Simulation summary

[G0W0@HSE06] In4SnO7 (space group Pmn21): lowest direct QP gap from one-shot GW starting from HSE06 = 3.82 eV, E_g^dir − E_g (HSE06+G0W0) = 0.60 eV